| formula | space group | case | method | remark | result | experiment |
|---|---|---|---|---|---|---|
| S site substituted by OH in free-standing 2D 1T-HfS2 | - | - | dielectric-dependent range-separated hybrid r2SCAN | such values missed their lab check | (1+/1−) transition level above the valence band 2.35 eV; (1+/1−) transition level below the conduction band 0.70 eV; (+1/-1) charge transition level relative to the vacuum level -5.14 eV | - |
| MgZnSe2 | P-4m2 | Cr on Zn's site, an ordered alloy | r2SCAN+rVV10 with HSE06 band edges | less sure for a partly filled d or f shell; the host's gap may be too narrow; this method missed its lab check | (1+/0) donor level above the valence band 1.08 eV; (1+/0) donor level below the conduction band 1.86 eV; (0/1−) acceptor level above the valence band 2.34 eV; (0/1−) acceptor level below the conduction band 0.60 eV | - |
| 4H-SiC | - | C_{Si}–Ti_{Si} center, ground-state structure at each charge state q | HSE06 | not checked against measurements | (0/1−) acceptor level above the valence band 2.82 eV; pressure coefficient of the (0/-1) transition level relative to the valence band maximum 12 meV/GPa; pressure coefficient of EC − ε(0/-1) -10 meV/GPa | - |
| paratellurite (TeO2) | - | Pt_{Te} | HSE06 | not converged with the cell's size; spin-orbit coupling matters here, and is left out; less sure for a partly filled d or f shell; the carriers may be the host's own; a charge may not be stable; the host's gap may be too narrow | (2−/4−) transition level above the valence band 3.35 eV; (2−/4−) transition level below the conduction band 0.85 eV | - |
| diamond-cubic Ge | Fd-3m | vacancy of Ge next to interstitial F, in its lowest form at each charge | r2SCAN | one charge would lose its carrier to a band | (1+/0) donor level above the valence band -0.03 eV; pressure coefficient of the (+1/0) transition level relative to the valence band maximum -12 meV/GPa; pressure coefficient of EC − ε(+1/0) 58 meV/GPa | - |
| Al2SbAs | P-4m2 | W on Al's site, an ordered alloy | r2SCAN+rVV10 with HSE06 band edges | spin-orbit coupling matters here, and is left out; less sure for a partly filled d or f shell | (1+/0) donor level above the valence band 0.91 eV; (1+/0) donor level below the conduction band 0.42 eV | - |
| antimonselite (Sb2Se3) | - | W_{i} | DD-RSH-CAM | a lower state may be missing; the guest may have taken a host atom's site; spin-orbit coupling matters here, and is left out; less sure for a partly filled d or f shell; this method missed its lab check | (3+/2+) triple donor level above the valence band 0.87 eV; (3+/2+) triple donor level below the conduction band 0.50 eV; (2+/1−) transition level above the valence band 1.00 eV; (2+/1−) transition level below the conduction band 0.37 eV | - |
| Y3Al5O12 garnet | - | Se_{O} | DD-RSH-CAM | an unsure finite-size correction; the carriers may be the host's own; a charge may not be stable; the host's gap may be too wide | (6+/4+) transition level above the valence band 1.80 eV; (6+/4+) transition level below the conduction band 6.28 eV | - |
| diamond cubic Si | Fd-3m | Bi on Si's site next to a vacancy of Si, in its lowest form at each charge | DD-r2SCAN | the spin is unsure | (0/1−) acceptor level above the valence band 0.78 eV; pressure coefficient of the (0/-1) transition level relative to the valence band maximum -22 meV/GPa; pressure coefficient of EC − ε(0/-1) 5 meV/GPa | - |
| wurtzite AlN | P63mc | Sc on Al's site next to a vacancy of Al, net spin 2 μB at charge +1 and 3 μB at charge 0, in a metastable form at charge 0 | r2SCAN | the spin is unsure; may be a broken-symmetry spin state; the pair isn't bound at some charges; this method missed its lab check | (1+/0) donor level above the valence band 0.29 eV; (1+/0) donor level below the conduction band 4.62 eV | - |
| an extra Ta atom in hydrogenated amorphous silicon carbonitride (SiCN:H) with 39% H | - | mean over cells' lowest sites | r2SCAN | not checked against measurements; the glass is a bond-switching model | (2+/1+) double donor level above the valence band 0.11 eV; (1+/0) donor level above the valence band 1.96 eV | - |
| GaAs | - | Mo_{Ga}, ground-state structure at each charge state q | HSE06 | the spin is unsure | (0/1−) acceptor level above the valence band 1.24 eV; pressure coefficient of the (0/-1) transition level relative to the valence band maximum -3 meV/GPa; pressure coefficient of EC − ε(0/-1) 120 meV/GPa | GaAs (F-43m): defect level below the conduction band 0.806 eV (for Mo, acceptor, substitutional, Ga site uncertain, luminescence) |
| α-quartz SiO2 | - | C_{O}–K_{i} center, spin state with total moment 1 μB for defect charge 0 and 0 μB for defect charge -1 | HISS | this method missed its lab check | (0/1−) acceptor level above the valence band 5.00 eV; (0/1−) acceptor level below the conduction band 3.98 eV | - |
| baddeleyite-type HfO2 | - | S_{O}–Sn_{Hf} center, ground-state structure at each charge state q | r2SCAN | its two charges lie on unlike sites or axes; not checked against measurements | (0/2−) transition level above the valence band 3.84 eV; pressure coefficient of the (0/-2) transition level relative to the valence band maximum 33 meV/GPa; pressure coefficient of EC − ε(0/-2) -27 meV/GPa | - |
| GaN | - | Ge_{Ga}–Li_{Ga} center, ground-state structure at each charge state q | DD-r2SCAN | its two charges lie on unlike sites or axes; not checked against measurements | (1+/0) donor level above the valence band 0.52 eV; pressure coefficient of the (+1/0) transition level relative to the valence band maximum -10 meV/GPa; pressure coefficient of EC − ε(+1/0) 47 meV/GPa | - |
| zinc-blende SiGe | F-43m | B on Si's site next to a vacancy of Si, an ordered alloy, net spin 1 μB at charge -2 and 0 μB at charge -3 | HISS | the spin is unsure; the same atoms are lower as another defect; the pair isn't bound at some charges; this method missed its lab check | (2−/3−) triple acceptor level above the valence band 1.34 eV; (2−/3−) triple acceptor level below the conduction band 0.01 eV | - |
| ordered Hf0.5Zr0.5O2 | P2_1, No. 4 | N_{i}, ordered alloy | G₀W₀@r2SCAN + r2SCAN relaxation energies | a lower state may be missing; a charge may not be stable; the host's gap may be too narrow; not converged with the cell's size; not checked against measurements | (3+/2+) triple donor level above the valence band 1.71 eV; (2+/1+) double donor level above the valence band 1.23 eV | - |
| MgO | Fm-3m | Os on Mg's site, net spin 2 μB at charge +2 and 1 μB at charge +1 | HSE06 | - | (2+/1+) double donor level above the valence band 2.50 eV; (2+/1+) double donor level below the conduction band 4.04 eV | - |
| sapphire (Al2O3) | - | Te_{O}, spin state with total moment 1 μB for defect charge +1 and 0 μB for defect charge 0 | DD-r2SCAN | - | (1+/0) donor level above the valence band 4.71 eV; (1+/0) donor level below the conduction band 5.44 eV | - |
| cubic Y2O3 | Ia-3 | Co on Y's site, on the Y site with 6 O neighbours at a mean 2.28 Å, net spin 3 μB at charge -1 and 2 μB at charge -2, in a metastable form at charge -1 | DD-r2SCAN | - | (1−/2−) double acceptor level above the valence band 5.96 eV; (1−/2−) double acceptor level below the conduction band 0.85 eV | - |
| InP | - | Mg_{In}–P_{In} center, ground-state structure at each charge state q | HSE06 | - | (1+/0) donor level above the valence band 1.22 eV; pressure coefficient of the (+1/0) transition level relative to the valence band maximum 24 meV/GPa; pressure coefficient of EC − ε(+1/0) 64 meV/GPa | - |
| rutile GeO2 | - | Tc_{Ge}, spin state with total moment 3 μB for defect charge 0 and 2 μB for defect charge -1 | HISS | this method missed its lab check | (0/1−) acceptor level above the valence band 4.09 eV; (0/1−) acceptor level below the conduction band 0.95 eV | - |
| ordered In0.25Al0.75P | P-43m, No. 215 | Sr_{Al}, ordered alloy | HSE06 | the host's gap may be too narrow; not checked against measurements | (0/1−) acceptor level above the valence band 0.65 eV; (0/1−) acceptor level below the conduction band 1.76 eV | - |
| Pb_Sn point defect in suspended monolayer 1T-SnSe2 | - | - | r2SCAN+rVV10 + SOC | such values missed their lab check | (2+/1+) double donor level above the valence band -0.29 eV; (2+/1+) double donor level below the conduction band 1.36 eV; (+2/+1) charge transition level relative to the vacuum level -6.58 eV; (1+/0) donor level above the valence band -0.55 eV; (1+/0) donor level below the conduction band 1.63 eV; (+1/0) charge transition level relative to the vacuum level -6.85 eV | - |
| Dy2O3 | Ia-3, No. 206 | Pd_{i} | G₀W₀@r2SCAN + r2SCAN relaxation energies | a lower state may be missing; less sure for a partly filled d or f shell; an unsure finite-size correction; the host's gap may be too narrow; not converged with the cell's size; not checked against measurements | (4+/3+) transition level above the valence band 0.78 eV | - |
| BiSbTe3 | P2/m, No. 10 | Pb_{Bi}, ordered alloy | r2SCAN+rVV10 with HSE06 band edges + a hydrogenic model with r2SCAN's band mass | an unsure finite-size correction; spin-orbit coupling matters here, and is left out; this method missed its lab check | (0/1−) acceptor level above the valence band 0.00 eV; (0/1−) acceptor level below the conduction band 0.60 eV | - |
| nickel interstitial in amorphous GeO2 | - | lowest-energy site per supercell, averaged over supercells | HSE06 on r2SCAN geometries | not checked against measurements; a learned potential made the glass | (2+/0) transition level above the valence band 3.22 eV | - |
| beta-Ga2O3 | C2/m, No. 12 | N_{O}–V_{O} center, first O site 3-coordinate by Ga, mean 1.91 Å, second O site 4-coordinate by Ga, mean 2.01 Å, spin-only moments 0 μB (charge +1) and 1 μB (charge 0), charge +1 in a higher-lying local minimum | r2SCAN | one charge is never the lowest (negative U); this method missed its lab check | (1+/0) donor level above the valence band 2.51 eV; (1+/0) donor level below the conduction band 0.51 eV | - |
| monoclinic ZrO2 | P21/c | Y on Zr's site, net spin 2 μB at charge +1 and 1 μB at charge 0, in a metastable form at charge 0 | DD-r2SCAN | the same atoms are lower as another defect; the host itself traps this carrier about as well | (1+/0) donor level above the valence band 0.83 eV; (1+/0) donor level below the conduction band 5.18 eV | - |
| As2Se3 | C2/m, No. 12 | Ag_{As}, 4i Wyckoff site, 6 Se neighbours, mean distance 2.68 Å | HSE06 | may be too deep; less sure for a partly filled d or f shell; a charge may not be stable; this method missed its lab check | (0/1−) acceptor level above the valence band 0.08 eV; (0/1−) acceptor level below the conduction band 0.94 eV; (1−/2−) double acceptor level above the valence band 0.21 eV; (1−/2−) double acceptor level below the conduction band 0.81 eV; (2−/4−) transition level above the valence band 0.99 eV; (2−/4−) transition level below the conduction band 0.03 eV | - |
| zinc-blende ZnS | F-43m | Ni on Zn's site | HSE06 | less sure for a partly filled d or f shell; the host's gap may be too narrow; this method missed its lab check | (0/1−) acceptor level above the valence band 2.29 eV; (0/1−) acceptor level below the conduction band 1.09 eV | ZnS (phase not stated): defect level above the valence band 2.48 eV (for Ni, single acceptor (0/-)) |
| rutile TiO2 | P4_2/mnm, No. 136 | Al_{Ti}, spin state with total moment 1 μB for defect charge 0 and 0 μB for defect charge -1 | DD-r2SCAN | depends on the cell's size; the host itself traps this carrier about as well | (0/1−) acceptor level above the valence band 0.42 eV; (0/1−) acceptor level below the conduction band 3.05 eV | - |